Computed values

Within PBEsol on HSE06 geometries, a substitutional W atom (W$_{Ge}$) in Ge (at the measured lattice, charge -1, spin 1/2, about D2d symmetry, nucleus: Ge with 4 Ge at 2.45 Å, 6.17 Å from the atom with the most spin, mean of 4 alike) (remark: the isotropic part lacks core polarization) is found to have an a$_{iso}$(⁷³Ge) of -1.57 MHz and a b(⁷³Ge) (hyperfine tensor with A∥ = a + 2b) of -0.24 MHz.
A Zn interstitial (Zn$_{i}$) in zinc-blende SiGe (an ordered alloy, charge +1, spin 1/2, about Td symmetry, nucleus: Ge with 4 Si at 2.40 to 2.47 Å and 1 Zn at 2.83 Å, 2.83 Å from the atom with the most spin, mean of 6 alike) was studied in HSE06 (remark: the isotropic part lacks core polarization), where its a$_{iso}$(⁷³Ge) equals -13.1 MHz and its b(⁷³Ge) (hyperfine tensor with A∥ = a + 2b) equals -0.32 MHz.
Rh on Ge's site in rutile GeO2 in P42/mnm (charge +1, spin 1, about D2h symmetry, nucleus: Ge with 6 O at 1.85 to 1.90 Å, 3.47 Å from the atom with the most spin, mean of 4 alike) was studied in r²SCAN on HSE06 geometries (remark: the isotropic part lacks core polarization), where its a$_{iso}$(⁷³Ge) equals 1.09 MHz and its b(⁷³Ge) (hyperfine tensor with A∥ = a + 2b) equals -0.07 MHz.
Within HSE06, the Nb–Ge complex (Nb$_{Zr}$–Ge$_{Zr}$) in monoclinic ZrO$_2$ in P2$_1$/c (charge 0, spin 1/2, about C1 symmetry, nucleus: Ge with 3 O at 1.84 to 1.86 Å, part of the defect and with the most spin) (remark: this charge is never the stable one; the isotropic part lacks core polarization) is found to have an a$_{iso}$(⁷³Ge) of -1054 MHz and a b(⁷³Ge) (hyperfine tensor with A∥ = a + 2b) of -15.7 MHz.
Au on Si's site next to Ge on Si's site in diamond cubic Si in Fd-3m (charge +1, spin 1, about Cs symmetry, nucleus: Ge with 3 Si at 2.39 to 2.40 Å and 1 Au at 2.57 Å, part of the defect, 2.57 Å from the atom with the most spin) was studied in PBEsol on HSE06 geometries (remark: the ground state is unsure; the isotropic part lacks core polarization), where its a$_{iso}$(⁷³Ge) equals 0.95 MHz and its b(⁷³Ge) (hyperfine tensor with A∥ = a + 2b) equals -0.43 MHz.
Within r²SCAN on HSE06 geometries, the C–Ge complex (C$_{i}$–Ge$_{C}$) in C in Fd$\bar{3}$m (charge +1, spin 1/2, about C1 symmetry, nucleus: Ge with 4 C at 1.78 to 1.82 Å, part of the defect, 2.38 Å from the atom with the most spin) (remark: the isotropic part lacks core polarization) is found to have an a$_{iso}$(⁷³Ge) of 3.68 MHz and a b(⁷³Ge) (hyperfine tensor with A∥ = a + 2b) of -0.51 MHz.